Relaxed structures from a DFT study of the etch step (*O)2SiF2 + HF(g) + NH3(g) → (*O)SiF3 + *OH + NH3(g) (HF breaking the Si-O back bond, with NH3 as the proton's relay; once the site has reacted with 1 HF) on amorphous SiO2 with 4.1 OH per nm²

They can include metastable forms and reference structures, such as a clean host or a free molecule. Learned potentials proposed many of the starting structures, and made any amorphous part.

A slab (F3H16NO59Si29), relaxed in r2SCAN+rVV10 with the first 34 atoms held:
108
Lattice="12.0481 0 0 -0.1842 12.0409 0 0 0 25" pbc="T T F"
H 6.495 8.504 6
H 1.397 2.37 6.221
H 5.891 4.253 6.189
H 11.44 11.547 6.235
O 0.269 11.591 6.618
O 0.771 2.226 6.933
O 8.161 3.645 7.092
H 10.633 4.226 7.212
Si 6.606 3.958 7.436
Si 6.571 8.685 7.449
Si 0.771 0.764 7.654
O 7.192 10.182 7.744
H 2.94 4.14 7.884
Si 9.444 3.98 8.027
O 5.941 2.668 8.148
O 7.549 7.546 8.092
O 5.076 8.57 8.086
O 2.237 0.405 8.21
O 6.488 5.182 8.481
O 9.145 0.083 8.704
O 11.695 0.874 8.784
O 9.067 5.368 8.81
O 3.884 10.753 8.875
O 9.703 2.679 8.951
Si 7.654 6.183 8.968
Si 7.948 10.878 9.001
Si 3.326 0.06 9.347
Si 10.2 1.178 9.301
Si 4.285 9.267 9.312
O 8.806 9.659 9.647
O 2.968 8.441 9.835
O 6.863 11.426 10.101
O 5.329 9.28 10.562
O 2.308 11.819 10.685
Si 2.924 4.269 9.353
O 2.951 5.867 9.492
Si 5.333 2.525 9.639
O 4.483 1.15 9.66
O 4.299 3.705 10.001
O 1.7 3.574 10.191
O 7.361 6.47 10.526
Si 2.854 7.022 10.591
O 6.566 2.698 10.676
O 10.248 1.035 10.903
Si 9.29 9.54 11.192
O 1.448 6.788 11.359
O 10.838 9.909 11.376
O 4.167 7.026 11.559
Si 1.284 3.24 11.742
Si 7.158 11.544 11.704
O 11.728 3.024 11.825
O 9.008 8.069 11.769
O 9.046 3.134 11.913
Si 4.99 8.396 11.911
Si 7.523 2.566 11.975
Si 7.705 7.127 11.955
Si 10.37 2.17 12.062
O 8.408 10.588 12.061
Si 2.071 0.274 12.16
O 7.709 0.985 12.169
O 2.075 1.902 12.247
O 0.375 11.799 12.323
O 6.435 7.992 12.498
O 1.696 4.524 12.668
Si 11.662 10.42 12.67
O 5.99 11.127 12.749
Si 1.212 6.078 12.805
O 4.023 9.23 12.892
O 0.648 9.239 13.035
O 8.051 6.034 13.071
H 5.883 3.32 13.328
O 6.84 3.266 13.277
O 2.835 11.606 13.27
O 11.736 6.124 13.365
O 10.346 1.438 13.489
O 2.033 7.057 13.829
O 10.666 10.837 13.884
Si 3.446 10.279 13.985
Si 1.289 8.442 14.307
H 8.048 9.829 14.415
Si 6.154 11.002 14.372
Si 10.757 0.285 14.563
H 7.841 3.995 14.746
Si 8.307 6.157 14.676
O 7.162 9.79 14.799
Si 11.328 6.571 14.906
O 9.741 6.865 14.943
O 2.374 9.48 14.91
O 4.678 10.717 14.941
O 6.909 0.336 15.017
O 0.095 0.61 15.287
O 8.351 4.64 15.264
H 7.035 7.922 15.271
O 0.063 7.975 15.252
O 7.145 6.974 15.432
O 9.511 0.187 15.611
H 0.117 1.529 15.663
H 11.879 4.514 15.865
O 11.777 5.496 15.999
Si 8.06 0.585 16.112
F 11.764 2.988 16.108
F 8.006 2.117 16.495
H 9.209 4.135 16.763
H 10.737 3.359 16.925
F 7.557 11.846 17.437
N 9.917 3.884 17.473
H 10.315 4.734 17.858
H 9.493 3.32 18.198
